Computed values

* ZnZrHf(110) slab (I4mm, #107), 9.1 Å thick: GGA-PBEsol surface energy per unit area 1.9 J m⁻²